At the PBEsol level, the solute element Bi at the (111)-oriented free surface of Cu (Fm-3m, No. 225) (Bi adsorbed at a threefold hcp site on the terrace, one every 7.6 Å along the step direction, unreconstructed (332) vicinal with 11.7 Å wide terraces and close-packed type-B steps (triangular microfacets)) (remark: converged only to about 0.04 eV) shows a ΔΦ relative to the clean surface of -0.18 eV. According to PBEsol, adsorbed atomic O on the (111) surface of Ir (Fm-3m) (unreconstructed, with the B step (close-packed, with a triangular microfacet), on the vicinal (332) surface with terraces 12.5 Å wide, one O per 8.1 Å of step, with O in the terrace's middle, in an fcc hollow, bonded to 3 Ir of the terrace) (remark: converged only to about 0.04 eV) has a ΔΦ relative to the clean surface of 0.06 eV.